DFT results

Au8Ba2Bi3Sb (space group Pm) by HSE -> calculated E_gap 0.00 eV